DFT results

Calculations on the initial uptake of tricarbonyl(cycloheptatriene)molybdenum after the inhibitor (dimethylamino)trimethylsilane (100 Pa; a full layer wherever it stays) on bare Mo(110) versus amorphous Si3N4 with 4.3 NH2 and 4.3 NH per nm² (precursor at 10 Pa) with transition-state theory on rev-vdW-DF2//r²SCAN+rVV10 (no better than guessing on published processes) (remark: this method missed its lab check on sticking probabilities; first steps on ideal surfaces, not a film's selectivity; one patch of a glass that a learned potential made; the slab has a lower form; this approach missed its lab check on selectivity; uptake on Mo(110) is rough) yield a log10(R_Mo(110)/R_Si<sub>3</sub>N<sub>4</sub>) for uptake at 150 °C of 6.9, a log10(R_Mo(110)/R_Si<sub>3</sub>N<sub>4</sub>) for uptake at 250 °C of 5.1 and a log10(R_Mo(110)/R_Si<sub>3</sub>N<sub>4</sub>) for uptake at 350 °C of 3.9.